MgCN2 (R-3m), at 300 K
functional: r2SCAN
Γ_4ph as a percentage of Γ_total for heat-carrying phonons: 15
Wigner coherence term as a percentage of total κ_L: 1

Zr5FeSn3 (P63/mcm)
functional: r²SCAN + SOC
MCA constant: -0.098 MJ/m³
magnetocrystalline energy: -0.12 meV per magnetic atom

ZrNBr (R-3m), Nb on Zr's site, in the growth that favours it most
functional: r²SCAN+rVV10 with HSE06 band edges
remark: further charges may be stable
E_f(q = +1, E_F = E_VBM): -1.43 eV
E_f(q = 0, E_F = E_VBM): 0.84 eV

Sc6PtSn2 (P-62m, No. 189)
functional: r2SCAN
V_zz(Pt): 35.5 ×10²¹ V/m²
asymmetry parameter of the electric field gradient at Pt: 0.00

ZrIrGe (Pnma, No. 62)
functional: r2SCAN
Ir quadrupolar coupling magnitude: 163 MHz
highest nuclear quadrupole resonance frequency of iridium: 87.6 MHz

Ba2SrIn (P4/mmm, No. 123)
functional: r2SCAN
unscreened plasma frequency: 2.38 eV
Fermi-surface rms average of v_F: 3.99 ×10⁵ m/s
ρλ: 38.4 ×10⁻¹⁶ Ω m²
lowest plasma frequency ω_p: 1.45 eV
largest principal plasma frequency: 2.72 eV
ρ_0λ along the best axis: 29.4 ×10⁻¹⁶ Ω m²

RuOBr2 (Immm, No. 71)
functional: r²SCAN+rVV10 shifted to the HSE06 gap
refractive index at a wavelength of 589 nm: 4.42

Cu2CdSnSe3S (Cm, No. 8)
functional: r2SCAN
square root of the a-axis mean-square displacement of Cu at 298 K: 0.141 Å
rms vibrational amplitude of Cu in the b direction at 298 K: 0.136 Å
root-mean-square displacement of copper along the c axis at 298 K: 0.143 Å
square root of the a-axis mean-square displacement of Cd at 298 K: 0.127 Å
rms vibrational amplitude of Cd in the b direction at 298 K: 0.129 Å
root-mean-square displacement of cadmium along the c axis at 298 K: 0.132 Å